First-principles data

- V2ReMoS8 (Pmm2), neutral H interstitial, 24-atom cell: mBEEF density of states within about 0.4 eV of the Fermi energy 0.167 states/eV per atom